ordered Ge₀.₅Si₀.₅SO in C2 by PBE+D3(BJ) (remark: doubtful: it includes the strain energy of another functional's geometry) -> energy of mixing from GeSiO4 and GeSiS4 in the I-4 structure 62.93 meV/atom